Compound & Symmetry & Case & Functional & Hole mass (harmonic mean over directions) [m_e] & Energy relative to the unstrained cell [meV/atom] & Uniaxial stress, positive in tension [GPa] \\
\hline
rock-salt CaO & Fm-3m & +1.6% uniaxial strain along [111] & DFT-PBE & 0.873 & 1.994 & 2.961 \\